Y₁₀Ge₃Se₇ (C2/m, monoclinic) by r²SCAN => nearest neighbours (Y–Ge) 2.82 Å, nearest neighbours (Y–Se) 2.90 Å
Sr₂SnSb₄ (P4̄m2, tetragonal) by r2SCAN+rVV10 => nearest neighbours (Sn–Sb) 2.85 Å, nearest neighbours (Sb–Sb) 3.12 Å, nearest neighbours (Sr–Sb) 3.41 Å
V₂Ni₈Rh (C2/m, monoclinic) by r²SCAN => nearest neighbours (V–Ni) 2.45 Å, nearest neighbours (Ni–Ni) 2.46 Å, nearest neighbours (V–Rh) 2.52 Å
Ti₄RhN₂ (Cmcm, orthorhombic) by r²SCAN => nearest neighbours (Ti–N) 2.08 Å, nearest neighbours (Ti–Rh) 2.48 Å
NiRh₃As₂ (Ibam, orthorhombic) by r²SCAN => nearest neighbours (Rh–As) 2.34 Å, nearest neighbours (Ni–As) 2.39 Å
Tl₃P₁₁ (Cm, monoclinic) by r2SCAN+rVV10 => nearest neighbours (P–P) 2.16 Å, nearest neighbours (Tl–P) 2.82 Å
C₅H₆BiCl₄N (Cc, monoclinic) by r2SCAN+rVV10 => nearest neighbours (N–H) 1.02 Å, nearest neighbours (H–C) 1.08 Å, nearest neighbours (H–Cl) 2.44 Å, nearest neighbours (Bi–Cl) 2.54 Å
YNiAl₁₁ (C2/m, monoclinic) by r²SCAN => nearest neighbours (Ni–Al) 2.55 Å, nearest neighbours (Al–Al) 2.56 Å, nearest neighbours (Y–Al) 3.24 Å
CsPaOsO₆ (Imma, orthorhombic) by r²SCAN => nearest neighbours (Os–O) 1.87 Å, nearest neighbours (Pa–O) 2.15 Å, nearest neighbours (Cs–O) 3.36 Å
CrRh2Pd (P4/mmm) by r²SCAN => nearest neighbours (Cr–Rh) 2.61 Å, nearest neighbours (Pd–Pd) 2.70 Å
CsInSnI₄ (I4mm, tetragonal) by r2SCAN+rVV10 => nearest neighbours (Sn–I) 2.97 Å, nearest neighbours (In–I) 3.13 Å, nearest neighbours (Cs–I) 3.64 Å
BaNi₄Sb₁₂ (Im3̄, cubic) by r²SCAN => nearest neighbours (Ni–Sb) 2.61 Å, nearest neighbours (Ba–Sb) 3.53 Å
FeAl (Cm, monoclinic) by r²SCAN => nearest neighbours (Fe–Fe) 2.43 Å, nearest neighbours (Fe–Al) 2.51 Å
SrInGa₂ (Pnma, orthorhombic) by r²SCAN => nearest neighbours (Ga–Ga) 2.51 Å, nearest neighbours (In–Ga) 2.74 Å, nearest neighbours (Sr–Ga) 3.32 Å
CaMg11Zn (C2/m) by r²SCAN => nearest neighbours (Mg–Zn) 2.86 Å, nearest neighbours (Mg–Mg) 2.89 Å, nearest neighbours (Ca–Mg) 3.60 Å
Tl5Se2Cl (P4/ncc) by r2SCAN+rVV10 => nearest neighbours (Tl–Se) 3.02 Å, nearest neighbours (Tl–Cl) 3.17 Å
C₁₂H₃₀N₂O₇ (R3, rhombohedral) by r2SCAN+rVV10 => nearest neighbours (H–O) 0.98 Å, nearest neighbours (C–H) 1.09 Å, nearest neighbours (O–N) 1.39 Å, nearest neighbours (C–N) 1.46 Å
Ti₂CoNi (P4/mmm, tetragonal) by r²SCAN => nearest neighbours (Ti–Co) 2.59 Å, nearest neighbours (Ti–Ni) 2.59 Å
Sr₇Al₄Ge₉ (Fmm2, orthorhombic) by r²SCAN => nearest neighbours (Al–Ge) 2.41 Å, nearest neighbours (Sr–Ge) 3.07 Å
Ca₂PdAu₃Ga₄ (P4̄m2, tetragonal) by r²SCAN => nearest neighbours (Au–Ga) 2.52 Å, nearest neighbours (Pd–Ga) 2.55 Å, nearest neighbours (Ca–Au) 3.25 Å
CaThH₄ (P4/mmm, tetragonal) by r²SCAN => nearest neighbours (Th–H) 2.34 Å, nearest neighbours (Ca–H) 2.35 Å
V3Rh2Pt3 (Immm) by r²SCAN => nearest neighbours (V–Rh) 2.57 Å, nearest neighbours (V–Pt) 2.67 Å, nearest neighbours (Pt–Pt) 2.70 Å
LaRhAuSi₂ (I4̄m2, tetragonal) by r²SCAN => nearest neighbours (Si–Si) 2.43 Å, nearest neighbours (Au–Si) 2.51 Å, nearest neighbours (Rh–Si) 2.51 Å, nearest neighbours (La–Si) 3.26 Å
SrCuF₆ (R3̄m, rhombohedral) by r²SCAN => nearest neighbours (Cu–F) 1.82 Å, nearest neighbours (Sr–F) 2.63 Å